crystal & system & theory & remark & result \\
\hline
NbRh3 on ZnO(0001) & - & r2SCAN with HSE06 band edges & this method failed its lab check & Schottky barrier Φn 0.25 eV; Schottky barrier Φp 2.25 eV \\
Al0.6Sm0.4O1.5/GaN gate stack & - & r2SCAN with hybrid band edges & a learned potential made the glass; this method failed a lab check: barrier for electrons; 4f levels left out & conduction-band offset (Al0.6Sm0.4O1.5 minus GaN) 2.006 eV \\
LaCu2 on top of BeTe(001) & - & r2SCAN with HSE06 band edges & this method failed its lab check & Schottky barrier Φn 1.69 eV; Schottky barrier Φp 0.72 eV \\
MnPt(001)/InGaAs2(001) [zincblende (100)] & - & r2SCAN+rVV10 with HSE06 band edges & this method failed a lab check: a barrier's change between two metals on one substrate & Schottky barrier Φn 0.47 eV; Schottky barrier Φp 0.09 eV \\
P63/mmc Cr2AlC(0001) on P63mc CdS(0001)A & - & r2SCAN+rVV10 with HSE06 band edges & this method failed a lab check: a barrier's change between two metals on one substrate & Schottky barrier Φn 0.43 eV; Schottky barrier Φp 1.76 eV \\
monolayer h-BN on Re(10-10) & - & r2SCAN+rVV10 with HSE06 band edges & - & Schottky barrier Φn 2.40 eV; Schottky barrier Φp 3.221 eV \\
Cl as an interstitial at the interface of TiSi(010) on Si(110) & 1.59×10¹⁴ per cm² & HSE06 & another sort of site lies lower; this method puts another site lower; a lone dopant may differ; an idealized interface; the same calculation in r2SCAN failed its lab check & electron injection barrier at the contact 0.55 eV; valence-band Schottky barrier 0.60 eV \\
Ti2N on 6H-SiC(0001) & - & r2SCAN with HSE06 band edges & this method failed its lab check & Schottky barrier Φn 1.06 eV; Schottky barrier Φp 1.85 eV \\
Zr2Pd on top of O-terminated diamond(110) & - & r2SCAN with HSE06 band edges & this method failed its lab check & Schottky barrier Φn 2.80 eV; Schottky barrier Φp 2.49 eV \\
BaSO4(001) covered by Cu(111) & - & r2SCAN+rVV10 with HSE06 band edges & - & Schottky barrier Φn 4.34 eV \\
CaMoO4(001) covered by Tl(0001) & - & r2SCAN+rVV10 with HSE06 band edges & - & Schottky barrier Φn 0.49 eV \\
Pd on top of AlGaN2(0001) & - & r2SCAN with HSE06 band edges & this method failed its lab check & Schottky barrier Φn 2.31 eV; Schottky barrier Φp 1.87 eV \\
Cu3Sn(001)/CaBr2(100) & - & r2SCAN+rVV10 with HSE06 band edges & this method failed a lab check: a barrier's change between two metals on one substrate & Schottky barrier Φn 2.93 eV; Schottky barrier Φp 2.96 eV \\
Ho(10-10)/BaSnO3(100) & - & r2SCAN+rVV10 with HSE06 band edges & this method failed a lab check: a barrier's change between two metals on one substrate; 4f levels left out & Schottky barrier Φn -0.94 eV; Schottky barrier Φp 3.52 eV \\
Mo2C on top of AlGaN2(10-10) & - & r2SCAN with HSE06 band edges & this method failed its lab check & Schottky barrier Φn 1.84 eV; Schottky barrier Φp 2.34 eV \\
Er5Si3 on Si(111), with segregated P & - & r2SCAN with HSE06 band edges & this method failed its lab check; 4f levels left out & Schottky barrier Φn 0.33 eV; Schottky barrier Φp 0.78 eV \\
TiS on top of Si(111) & - & r2SCAN with HSE06 band edges & this method failed its lab check & Schottky barrier Φn 0.17 eV; Schottky barrier Φp 0.94 eV \\
Ru(10-10)/1L-MoSi2N4 contact & - & r2SCAN+rVV10 with HSE06 band edges & this method failed a lab check: a barrier's change between two contacts, against spectra & Schottky barrier Φn 0.162 eV; Schottky barrier Φp 2.215 eV \\
CoSn(0001)/NbBO4(110) & - & r2SCAN+rVV10 with HSE06 band edges & this method failed a lab check: a barrier's change between two metals on one substrate & Schottky barrier Φn 0.59 eV; Schottky barrier Φp 3.72 eV \\
PrMg2(110)/Cu2SiS3(010) & - & r2SCAN+rVV10 with HSE06 band edges & this method failed a lab check: a barrier's change between two metals on one substrate; 4f levels left out & Schottky barrier Φn 1.15 eV; Schottky barrier Φp 1.36 eV \\
As(0001)/ZnGeP2(110) & - & r2SCAN+rVV10 with HSE06 band edges & this method failed a lab check: a barrier's change between two metals on one substrate & Schottky barrier Φn 1.14 eV; Schottky barrier Φp 0.73 eV \\
YF3(001) covered by In(101) & - & r2SCAN+rVV10 with HSE06 band edges & - & Schottky barrier Φn 3.92 eV \\
Ir3Si4(100)/Ta2O5(100) & - & r2SCAN+rVV10 with HSE06 band edges & this method failed a lab check: a barrier's change between two metals on one substrate & Schottky barrier Φn 0.47 eV; Schottky barrier Φp 4.22 eV \\
IrSi(010)/AlN(0001)A & - & r2SCAN+rVV10 with HSE06 band edges & this method failed a lab check: a barrier's change between two metals on one substrate & Schottky barrier Φn 2.62 eV; Schottky barrier Φp 3.02 eV \\